rev-vdW-DF2 predicts that the band of the O-H stretch of OH bonded to Si (one mode per cell) at the reacting site after the step O-HfCl3* + tBuOH → O-HfCl2(OtBu)* + HCl (earlier: HfCl4 binds at O-H and loses Cl as HCl) on α-cristobalite SiO2(101) slab bearing 4.9 single silanols (≡Si-OH) per square nanometer of surface (simulation cell of 1.6 nm²) (remark: the product may have lower forms) has a mean bond distance of the stretching bonds of 0.974 Å.
HSE06 on r²SCAN+rVV10 geometries predicts that Sc-doped polar orthorhombic HfO2 (Pca2₁) with Sc on 6.25% of cation sites and charge-compensating vacancies on 1.56% of O sites (Hf30Sc2O63 SQS supercell, one configuration, matched to the polar phase's (001) plane at -2% biaxial strain, own lowest-energy orientation) (remark: not checked against measurements) has a top of the occupied states relative to that of the polar orthorhombic Pca2_1 film, anion-aligned of -0.09 eV and an E_CBM − E_CBM(polar Pca21 film), aligned at the anions of -0.03 eV.
r2SCAN gives P substituting for Ir at the IrAl(110)/Ta-terminated WC-type TaN(0001) coincidence interface (most stable solute position, Γ = 1/1.14 atoms/nm², 9:16 interface supercell, twisted by 5.9°, TaN lattice strained -0.4% and -4.2%) (remark: an idealized interface, with no sites tried inside the TaN) a nearest Al neighbor distance of the P solute of 2.38 Å, a nearest Ta neighbor distance of the P solute of 2.46 Å, a nearest Ir neighbor distance of the P solute of 2.50 Å, a q_Bader of the P solute of -1.73 e and a P solute Voronoi volume of 14.4 Å³.
rev-vdW-DF2//r²SCAN+rVV10 gives the etch step (*N)GeF3 + HF(g) → *NH + GeF4(g) (HF breaking the last Ge-N back bond; once the site has reacted with 2 HF; Ge in place of the reacting Si atom; the site also has a dative bond to *NH; the site also has a dative bond to *NH2) on β-Si3N4(0001) with 6.0 NH2 and 6.0 NH per nm² (1.50 nm² cell) (remark: r2SCAN+rVV10 missed its lab check on barriers; a higher saddle may lie on the way; other bonds change too; the by-product is still bonded; the reference surface relaxed to a lower form) a reverse barrier from the adsorbed products of 1.76 eV.
r2SCAN predicts that an O atom (neighbours Ga at 1.94 Å (which has 4 O), Zn at 2.00 Å (4 O), Zn at 2.02 Å (3 O), Zn at 2.04 Å (4 O); 2.5 Å from the defect) at an O vacancy (charge 0; the missing O was bonded to 2 In and 2 Zn; nearest metals Zn at 1.6 Å, In at 1.9 Å, In at 2.4 Å, Zn at 2.6 Å and Ga at 3.3 Å) in amorphous indium gallium zinc oxide with an atomic ratio of In:Ga:Zn = 1:1:2 (remark: such values missed their lab check; a learned potential made the glass) has an oxygen-17 quadrupolar coupling C_Q of 2.43 MHz and a quadrupolar asymmetry parameter η_Q of 0.82.
ωB97M-V//ωB97X-D3(BJ) gives the gas-phase dissociative ionization e⁻ + SnMe(NMe2)2 → SnMe(NMe2) + NMe2⁺ (rearranged) + 2 e⁻ (remark: not checked against measurements) a 0 K thermochemical limit for the reaction of 6.77 eV.
r2SCAN gives As on Si's site near the interface of SiO2 on Si0.75Ge0.25(001) strained to Si (1.2 Å into the amorphous SiO2 from interface 1, at a site bonded to 4 O) (remark: one site in one model; includes a wider rearrangement of the stack; the same calculation in HSE06 missed its lab check) an energy of the +1/0 transition level relative to the valence-band edge of Si0.75Ge0.25 of 0.06 eV.
HSE06 gives Ru on Al's site in wurtzite AlN (space group P63mc) (charge -2, spin 3/2, about C3v symmetry, nucleus: N with 4 Al at 1.88 to 1.90 Å, 3.35 Å from the atom with the most spin) a site-projected net spin of p character (PAW sphere) of 0.006 electrons.